HSE06 hybrid DFT run on 3C-SiC (F-43m), point defect Fe_C, q = +1, S = 1/2, Fe displaced into an interstitial-vacancy-like configuration (remark: from a small supercell, whose images affect the defect strongly) finished: on-site force constant of Fe (softest direction) = 9.4 eV/Å², on-site force constant of Fe (intermediate direction) = 20.6 eV/Å², on-site force constant of Fe (stiffest direction) = 28.4 eV/Å²